Simulation summary

## cesium gallium bromide CsGaBr4 (#62)
r2SCAN meta-GGA results
formation energy per atom: -1.55 eV atom⁻¹

## Li3Lu3S5Se (#8)
r2SCAN meta-GGA results
formation energy per atom: -2.08 eV atom⁻¹

## CIn5N2P2 (#12)
PET-OMAD-S (machine-learned potential) results
formation energy per atom: 0.50 eV atom⁻¹

## ordered Hf0.25Ti0.75Se2 (#1)
r2SCAN meta-GGA results
formation energy per atom: -1.13 eV atom⁻¹

## zirconium titanium cobalt sulfide Zr3Ti3CoS2 (#189)
MACE-MPA-0 (machine-learned potential) results
formation energy per atom: -0.82 eV atom⁻¹

## GdYNb2O8 (I-4m2)
r2SCAN meta-GGA results
formation energy per atom: -3.38 eV atom⁻¹

## SrRh2Zn2 intermetallic (#139)
DFT (PBEsol) results
formation energy per atom: -0.26 eV atom⁻¹

## CaFe2PSi (#107)
PET-OMat-S (machine-learned potential) results
formation energy per atom: -0.67 eV atom⁻¹

## Ba2Pt2In intermetallic (#15)
PET-MAD-S 1.6 (machine-learned potential) results
formation energy per atom: -0.87 eV atom⁻¹

## BaSrLa2V2O8 (Amm2)
HSE06 hybrid DFT results
remark: doubtful: it includes the strain energy of another functional's geometry
formation energy per atom: -3.07 eV atom⁻¹

## AlB2-type B2Y
DFT (PBEsol) results
formation energy per atom: -0.63 eV atom⁻¹

## thallium indium telluride Tl7InTe4 (#156)
PET-OMAD-S (machine-learned potential) results
formation energy per atom: -0.21 eV atom⁻¹

## Mg5Zr3Ta intermetallic (#44)
AM05 results
remark: doubtful: it includes the strain energy of another functional's geometry
formation energy per atom: 0.08 eV atom⁻¹

## ordered CsCl0.75Br0.25 (#139)
r2SCAN meta-GGA results
formation energy per atom: -2.20 eV atom⁻¹

## Cu8Li5Zn intermetallic (#12)
DFT (PBEsol) results
formation energy per atom: -0.03 eV atom⁻¹

## L12 AgCu3 (Pm-3m)
TM results
remark: doubtful: it includes the strain energy of another functional's geometry
formation energy per atom: 0.09 eV atom⁻¹

## CN3Zr6 (#5)
r2SCAN meta-GGA results
formation energy per atom: -1.45 eV atom⁻¹

## Rh4CoNi5 intermetallic (#12)
MACE-MPA-0 (machine-learned potential) results
formation energy per atom: 0.04 eV atom⁻¹

## Nb3VIr4 (I4/mmm)
BEEF-vdW results
remark: doubtful: it includes the strain energy of another functional's geometry
formation energy per atom: -0.50 eV atom⁻¹

## SrAl intermetallic (#166)
HSE06 hybrid DFT results
remark: doubtful: it includes the strain energy of another functional's geometry
formation energy per atom: -0.23 eV atom⁻¹

## IrCuAl2 intermetallic (#67)
r2SCAN meta-GGA results
formation energy per atom: -0.74 eV atom⁻¹

## SiSn (I213)
DFT (PBEsol) results
formation energy per atom: 0.27 eV atom⁻¹

## C4SiTa2Ti (#156)
r2SCAN meta-GGA results
formation energy per atom: -0.17 eV atom⁻¹

## Pt2CuZn (R-3m)
DFT (PBEsol) results
formation energy per atom: -0.28 eV atom⁻¹

## Ti2VSn2S10 (C2/m)
r2SCAN+D3(BJ) results
formation energy per atom: -1.05 eV atom⁻¹

## AuAg3 intermetallic (#12)
DFT-LDA results
remark: doubtful: it includes the strain energy of another functional's geometry
formation energy per atom: -0.01 eV atom⁻¹

## MnFe5Co2 intermetallic (#35)
DFT (PBEsol) results
formation energy per atom: 0.04 eV atom⁻¹

## CuGeO3 (#12), 2D sheet, 1-layer slab
r2SCAN meta-GGA results
remark: not the ground state; doubtful: it includes the strain energy of another functional's geometry
formation energy per atom: -1.31 eV atom⁻¹

## S7SeSn3Ti (#6), 2D sheet, 1-layer slab
SevenNet-0 (machine-learned potential) results
remark: doubtful: it includes the strain energy of another functional's geometry
formation energy per atom: -0.60 eV atom⁻¹

## Ta2MoGa2 intermetallic (#127)
AM05 results
remark: doubtful: it includes the strain energy of another functional's geometry
formation energy per atom: -0.24 eV atom⁻¹

## AsO4Tl3 (#173)
r2SCAN meta-GGA results
formation energy per atom: -1.21 eV atom⁻¹

## Mg2Sc2RhAg3 intermetallic (#139)
PET-MAD-S 1.6 (machine-learned potential) results
formation energy per atom: -0.41 eV atom⁻¹